{"compound": "Y2Au2Al3", "space_group": "C2/m", "system": "197Au Mössbauer resonance", "method": "r2SCAN", "Au quadrupole splitting [mm/s]": 2.14, "Vzz(Au) [×10²¹ V/m²]": 19.4, "quadrupole asymmetry parameter for gold": 0.48}
{"compound": "AuSe2Br", "space_group": "Cm", "system": "197Au Mössbauer resonance", "method": "r2SCAN+rVV10", "Au quadrupole splitting [mm/s]": 2.05, "Vzz(Au) [×10²¹ V/m²]": 18.8, "quadrupole asymmetry parameter for gold": 0.40}
{"compound": "Zr4AuSnC2", "space_group": "P-6m2", "system": "197Au Mössbauer resonance", "method": "r2SCAN", "Au quadrupole splitting [mm/s]": -3.26, "Vzz(Au) [×10²¹ V/m²]": -30.8, "quadrupole asymmetry parameter for gold": 0.00}
{"compound": "Y2Ir3Cu", "space_group": "R-3m", "system": "193Ir Mössbauer resonance", "method": "r2SCAN", "Ir quadrupole splitting [mm/s]": -3.97, "Vzz(Ir) [×10²¹ V/m²]": -23.8, "quadrupole asymmetry parameter for iridium": 0.71}
{"compound": "EuIrIn4", "space_group": "Pmma", "system": "193Ir Mössbauer resonance", "method": "r2SCAN", "Ir quadrupole splitting [mm/s]": 0.14, "Vzz(Ir) [×10²¹ V/m²]": 0.88, "quadrupole asymmetry parameter for iridium": 0.47}
{"compound": "La5Ir2Pt2", "space_group": "Cmce", "system": "193Ir Mössbauer resonance", "method": "r2SCAN", "Ir quadrupole splitting [mm/s]": -3.08, "Vzz(Ir) [×10²¹ V/m²]": -19.8, "quadrupole asymmetry parameter for iridium": 0.20}
{"compound": "CsAuBr6", "space_group": "P-1", "system": "197Au Mössbauer spectrum", "method": "r2SCAN+rVV10", "Au quadrupole splitting [mm/s]": -0.51, "Vzz(Au) [×10²¹ V/m²]": -4.74, "quadrupole asymmetry parameter for gold": 0.17}
{"compound": "PdPt2AuO6", "space_group": "Cmmm", "system": "197Au Mössbauer resonance", "method": "r2SCAN", "Au quadrupole splitting [mm/s]": -2.99, "Vzz(Au) [×10²¹ V/m²]": -25.9, "quadrupole asymmetry parameter for gold": 0.75}